Within r²SCAN, AgMgRbTe$_2$ (I$\bar{4}$m2) (-0.5% uniaxial strain along [001]) is found to have a mean strain normal to the load axis of 0.101 %.